gas-phase dissociation CuH(acac)⁻ → Cu(acac) + H⁻, acac: acetylacetonato; ωB97M-V//ωB97X-D3(BJ) (remark: not checked against measurements; the double hybrid and the other functionals disagree); 0 K dissociation energy 3.05 eV
gas-phase reaction ZrH2Cl2⁻ → ZrHCl2⁻ + H; ωB97M-V//ωB97X-D3(BJ) (remark: not checked against measurements; a ground state's spin is unsure); 0 K dissociation energy 3.13 eV
gas-phase dissociation SnMe2Br2⁻ → SnMeBr2⁻ + CH3; ωB97M-V//ωB97X-D3(BJ) (remark: not checked against measurements); 0 K dissociation energy 1.01 eV
the gas-phase dissociation WOF2⁻ → WOF⁻ + F; ωB97M-V//ωB97X-D3(BJ) (remark: not checked against measurements; a ground state's spin is unsure); 0 K dissociation energy 5.79 eV
gas-phase dissociation Ge(tBu)Cl3⁻ → GeCl3⁻ + tBu; ωB97M-V//ωB97X-D3(BJ) (remark: not checked against measurements); 0 K dissociation energy 0.46 eV
Au(OH)⁻(g) → Au(g) + OH⁻(g); ωB97M-V//ωB97X-D3(BJ) (remark: not checked against measurements); 0 K dissociation energy 2.15 eV
gas-phase dissociation MoCl5(SMe)⁺ (rearranged) → MoCl5 + SMe⁺; ωB97M-V//ωB97X-D3(BJ) (remark: not checked against measurements); 0 K dissociation energy 2.16 eV
reaction FeOCl2⁺(g, rearranged) → FeOCl(g) + Cl⁺(g); ωB97M-V//ωB97X-D3(BJ) (remark: not checked against measurements; the double hybrid and the other functionals disagree; unsure, as CCSD(T) disagrees; a ground state's spin is unsure); 0 K dissociation energy 5.24 eV
gas-phase reaction SiCl3(SH)⁻ → SiCl2(SH)⁻ + Cl; ωB97M-V//ωB97X-D3(BJ) (remark: not checked against measurements); 0 K dissociation energy 2.54 eV
Si(SH)4⁻(g) → Si(SH)3(g) + SH⁻(g); ωB97M-V//ωB97X-D3(BJ) (remark: not checked against measurements); 0 K dissociation energy 1.74 eV
gas-phase dissociation FeCp(SiH3)(CO)2⁺ → FeCp(CO)2⁺ + SiH3; ωB97M-V//ωB97X-D3(BJ) (remark: not checked against measurements; the double hybrid and the other functionals disagree); 0 K dissociation energy 1.91 eV
the gas-phase dissociation Ni(C2H4)(CO)2⁻ → Ni(C2H4)(CO)⁻ + CO; ωB97M-V//ωB97X-D3(BJ) (remark: not checked against measurements; the double hybrid and the other functionals disagree); 0 K dissociation energy 1.29 eV
gas-phase dissociation iPr-amd⁻ → (CH3)2CHNC(CH3)NC(CH3)2⁻ + H, parent molecule: the neutral radical of the N,N'-diisopropylacetamidinato ligand; ωB97M-V//ωB97X-D3(BJ) (remark: not checked against measurements); 0 K dissociation energy 3.55 eV
gas-phase dissociation PHMe⁻ → PH + CH3⁻; ωB97M-V//ωB97X-D3(BJ) (remark: not checked against measurements); 0 K dissociation energy 3.73 eV
breakup of free ReO(OH)⁺ into the OH⁺ fragment ion and its neutral partner ReO; ωB97M-V//ωB97X-D3(BJ) (remark: not checked against measurements; a ground state's spin is unsure; lacks the spin-orbit correction); 0 K dissociation energy 9.57 eV
F⁻ formation from gas-phase RuFCl3⁻ by neutral loss of RuCl3; ωB97M-V//ωB97X-D3(BJ) (remark: not checked against measurements); 0 K dissociation energy 4.30 eV
reaction NbOF⁺(g) → NbF(g) + O⁺(g); ωB97M-V//ωB97X-D3(BJ) (remark: not checked against measurements); 0 K dissociation energy 13.22 eV
gas-phase dissociation As2H4⁻ → AsH2⁻ + AsH2, parent molecule: diarsane; ωB97M-V//ωB97X-D3(BJ) (remark: not checked against measurements); 0 K dissociation energy 0.83 eV
Cl⁻ formation from gas-phase AlHCl2⁻ by neutral loss of AlHCl; ωB97M-V//ωB97X-D3(BJ) (remark: not checked against measurements); 0 K dissociation energy 2.35 eV
unimolecular decomposition of the free CoF cation to F + Co⁺; ωB97M-V//ωB97X-D3(BJ) (remark: not checked against measurements); 0 K dissociation energy 3.41 eV
gas-phase dissociation MoOCl(NEt2)⁻ → MoO(NEt2)⁻ + Cl; ωB97M-V//ωB97X-D3(BJ) (remark: not checked against measurements); 0 K dissociation energy 5.05 eV
gas-phase dissociation Al(vinyl)Cl2⁺ → AlCl2⁺ + C2H3; ωB97M-V//ωB97X-D3(BJ) (remark: not checked against measurements); 0 K dissociation energy 1.95 eV
the gas-phase dissociation Ru(cod)⁺ → Ru⁺ + cod, cod: 1,5-cyclooctadiene; ωB97M-V//ωB97X-D3(BJ) (remark: not checked against measurements; far from the other functionals; an atom's spin-orbit lowering may be too small); 0 K dissociation energy 3.70 eV
the gas-phase dissociation LaFCl2⁺ → LaCl2 + F⁺; ωB97M-V//ωB97X-D3(BJ) (remark: not checked against measurements); 0 K dissociation energy 14.33 eV